First-principles data

We ran r²SCAN on one impact of a neutral 50 eV Ar atom on (100) surface of silicon, initially bare with p(2×2) buckled dimers, after addition of 13.5 fluorine atoms per square nanometer (perpendicular incidence, target point 0.1 Å from the highest Si, line 1.30 Å from F lying 0.8 Å above the top and 1.50 Å from F lying 0.6 Å above the top, substrate at 0 K) (remark: not checked against measurements; the slab is thin for this impact; one trajectory, not a mean) and found that its ΔE from the pre-impact slab and free projectile to the relaxed slab and everything that left it, at rest is 7.22 eV.
We ran RPBE on r²SCAN geometries on one impact of a neutral 25 eV Ar atom on α-cristobalite SiO2(101) with 4.9 single silanols per nm², after adding 2.5 HF per nm² (incident along the normal, aimed at a point 0.1 Å from the highest Si atom, on a line that passes 0.65 Å from F 0.4 Å above the top and 0.10 Å from Si 1.1 Å below the top, slab at 0 K) (remark: not checked against measurements; a longer run might end differently; one trajectory, not a mean) and found that its ΔE from the pre-impact slab and free projectile to the relaxed slab and everything that left it, at rest is 1.92 eV.
When one impact of a neutral 25 eV O atom on restructured a-Si3N4 with NH2 and NH (perpendicular impact, aimed 1.12 Å laterally from a N atom lying 4.2 Å beneath the top and 0.41 Å from a Si atom 5.2 Å beneath the top, 0 K slab) is calculated with r²SCAN (remark: not checked against measurements; one trajectory, not a mean; a learned potential made the glass), the lasting ΔE: relaxed slab with O and whatever it lost, at rest, minus pristine slab and free O is -1.55 eV.
When one impact of a neutral 50 eV Ar atom on Mo(110) covered by a half-monolayer O adlayer in threefold hollows, (2×1) periodicity (incident along the normal, on a line that passes 0.97 Å from Mo 0.1 Å below the top and 1.70 Å from Mo at the top, slab at 0 K) is calculated with r²SCAN+rVV10 on r²SCAN geometries (remark: not checked against measurements; a longer run might end differently; one trajectory, not a mean), the ΔE from the pre-impact slab and free projectile to the relaxed slab and everything that left it, at rest is 0.29 eV.
We ran r²SCAN+rVV10 on r²SCAN geometries on one impact of a neutral 25 eV Ar atom on p(2×2)-reconstructed clean Ge(100) with buckled dimers (normal incidence, b = 1.00 Å and 1.57 Å to Ge atoms at 1.6 Å and 3.0 Å below the top respectively, Ts = 0 K) (remark: not checked against measurements; not converged with the k-mesh; one trajectory, not a mean) and found that its ΔE from the pre-impact slab and free projectile to the relaxed slab and everything that left it, at rest is 4.62 eV.
We ran RPBE on r²SCAN geometries on one impact of a neutral 25 eV Xe atom on GaN(0001) with θ(Cl) = 3/4 ML, 1 ML being one per top Ga (normal incidence aimed 1.42 Å from Cl and 0.16 Å from Ga, these being 1.8 Å above and 0.1 Å below the top respectively, slab at 0 K) (remark: not checked against measurements; one trajectory, not a mean; too near zero to tell its sign) and found that its ΔE from the pre-impact slab and free projectile to the relaxed slab and everything that left it, at rest is -0.02 eV.